Computed values

[DFT (r2SCAN)] LaAg4Au (space group F-43m): energy of formation = -0.3 eV/atom
[DFT (r2SCAN)] Ag2F6La (space group C2/m): energy of formation = -2.6 eV/atom
[DFT (r2SCAN)] GaSnZr2 (space group P21/m): energy of formation = -0.6 eV/atom
[DFT (r2SCAN)] Ca2In2LaMg2 (space group R-3m): energy of formation = -0.4 eV/atom
[DFT (r2SCAN)] Cs2Ru(NO)Cl5·2H2O (space group P21/c): energy of formation = -1.2 eV/atom
[r2SCAN+rVV10] La8Sb4Te3 (space group C2/m): energy of formation = -1.5 eV/atom
[DFT (r2SCAN)] Co2PdZr8 (space group C2/m): energy of formation = -0.2 eV/atom
[DFT (r2SCAN)] B2 YAu (space group Pm-3m): energy of formation = -0.9 eV/atom